formula  symmetry  case  method  average Si–O bond length over 3 bonds to the defect Si [Å]
HfO2  Pca21  Mg on Hf's site next to Si on Hf's site, charge -3, C1 symmetry  PBEsol at r2SCAN's lattice  1.701
cubic yttrium sesquioxide  -  germanium at the yttrium position neighboring silicon at the yttrium position, charge -2, C1 symmetry  RPBE at r2SCAN's lattice  1.695